Simulation summary

## TbB3O6 (Pbcn, no. 60)
r2SCAN results
formation energy: -2.98 eV atom⁻¹

## ScC (I-42d, no. 122)
r2SCAN results
formation energy: -0.48 eV atom⁻¹

## MgGa2SiP4 (I-42m, no. 121)
r2SCAN results
formation energy: -0.51 eV atom⁻¹

## NaMg2B6C6 (P-31m, no. 162)
r2SCAN results
formation energy: -0.11 eV atom⁻¹

## Gd2FeOsB4 (P2_1/m, no. 11)
r2SCAN results
formation energy: -0.48 eV atom⁻¹

## Lu5Sn3O (P6_3/mcm, no. 193)
r2SCAN+rVV10 results
formation energy: -1.35 eV atom⁻¹

## LuCuZnAs2 (Pnma, no. 62)
r2SCAN results
formation energy: -0.58 eV atom⁻¹

## Mg(BF4)2 (P-3m1, no. 164)
r2SCAN results
formation energy: -3.29 eV atom⁻¹

## Li4HgP2 (Cc, no. 9)
r2SCAN+rVV10 results
formation energy: -0.60 eV atom⁻¹

## In3Se2S2 (R-3m)
r2SCAN+rVV10 results
formation energy: -0.67 eV atom⁻¹

## PbZrO3 (Imma, no. 74)
r2SCAN results
formation energy: -2.70 eV atom⁻¹

## Mg2Mn3O8 (R-3m)
HSE06 results
formation energy: -2.06 eV atom⁻¹

## KBa3Hf2Nb2O12 (P-4m2)
r2SCAN+rVV10 results
formation energy: -3.37 eV atom⁻¹

## Mn3Al4Ge2 (C2)
r2SCAN results
formation energy: -0.14 eV atom⁻¹

## Ca2Pt6B (Fm-3m)
r2SCAN results
formation energy: -0.81 eV atom⁻¹

## VMnCo4Ge2 (R-3m, no. 166)
r2SCAN results
formation energy: -0.27 eV atom⁻¹

## TiNb4O5 (P4/mmm, no. 123)
r2SCAN results
formation energy: -2.33 eV atom⁻¹

## Ca6BiSbN2 (Fm-3m)
r2SCAN+rVV10 results
formation energy: -1.30 eV atom⁻¹

## Cs4ZnGa2SnTe8 (Cc, no. 9)
r2SCAN results
formation energy: -0.86 eV atom⁻¹

## KP3 (P1, no. 1)
HSE06 results
formation energy: -0.38 eV atom⁻¹

## LiRhO2 (I4_1/amd, no. 141)
r2SCAN results
formation energy: -1.32 eV atom⁻¹

## Sr7Bi3O2 (I4/mmm)
r2SCAN+rVV10 results
formation energy: -1.72 eV atom⁻¹

## Ca4YScN4 (P-3m1)
r2SCAN results
formation energy: -1.31 eV atom⁻¹

## ordered Ga0.5Al1.5O3 (P-1, no. 2)
r2SCAN results
formation energy: -2.99 eV atom⁻¹

## TlPO3 (P2_1/c, no. 14)
r2SCAN results
formation energy: -1.99 eV atom⁻¹

## Ni2FeF6 (P2_1/c, no. 14)
r2SCAN+U results
formation energy: -2.38 eV atom⁻¹

## Ge2TeSe2 (P4/nmm, no. 129)
vdW-DF3-opt2 results
formation energy: -0.12 eV atom⁻¹

## FeIr8 (I4/mmm, no. 139)
r2SCAN results
formation energy: -0.03 eV atom⁻¹

## Ge4Mo3N9 (R3m, no. 160)
r2SCAN results
formation energy: -0.33 eV atom⁻¹

## Mn3Fe4Co8Zn (Pm-3m, no. 221)
r2SCAN results
formation energy: -0.16 eV atom⁻¹

## CoTiSe (F-43m, no. 216), NSP calculation
r2SCAN results
formation energy: -0.43 eV atom⁻¹

## Zr8Tc (C2/m, no. 12)
r2SCAN results
formation energy: -0.09 eV atom⁻¹